1. monoclinic Ta3NbP4 [Cm, No. 8]: PET-OMAD-S (machine-learned potential) polycrystalline transverse sound velocity 3.134 km/s, Debye temperature from elastic constants 419.9 K
2. monoclinic PdPt3Ni6 [Pm, No. 6]: MACE-MPA-0 (machine-learned potential) polycrystalline transverse sound velocity 2.366 km/s, Debye temperature from elastic constants 336.3 K
3. orthorhombic Ir2Ni10CuAu3 [Pmmm, No. 47]: SevenNet-l3i5 (machine-learned potential) polycrystalline transverse sound velocity 2.176 km/s, Debye temperature from elastic constants 312.0 K
4. Ta3Nb5Co8 [Cm]: MACE-MPA-0 (machine-learned potential) polycrystalline transverse sound velocity 2.293 km/s, Debye temperature from elastic constants 317.1 K
5. Ti4Hf2Ir4Co2Al3Ga [Fmm2]: PET-OMat-S (machine-learned potential) (remark: doubtful: it relaxed to a cell whose proportions differ from the given one's by over 8%) polycrystalline transverse sound velocity 2.149 km/s, Debye temperature from elastic constants 290.9 K
6. monoclinic In3GaAl2P6 [Cm, No. 8]: PET-OMAD-S (machine-learned potential) polycrystalline transverse sound velocity 2.950 km/s, Debye temperature from elastic constants 346.1 K
7. orthorhombic Zr3TiTa4Ge4 [Amm2, No. 38]: PET-OMat-S (machine-learned potential) polycrystalline transverse sound velocity 2.408 km/s, Debye temperature from elastic constants 304.2 K
8. orthorhombic Y6Ni6AlGa2 [Immm, No. 71]: PET-OMat-S (machine-learned potential) polycrystalline transverse sound velocity 2.261 km/s, Debye temperature from elastic constants 284.9 K